When (1-ethyl-1,4-cyclohexadiene)(ethylbenzene)ruthenium adsorbed on amorphous MoO₃ slab with a surface OH density of 4.1 per nm², modeling the native oxide on molybdenum (A = 1.46 nm² per cell) is calculated with r2SCAN+rVV10 (remark: one patch of a glass that a learned potential made), the minimum Ru(molecule)–O(surface) distance is 2.05 angstrom, the maximum Ru-C bond elongation upon adsorption is 9 % and the adsorbate net charge from Bader analysis is 1.71 e.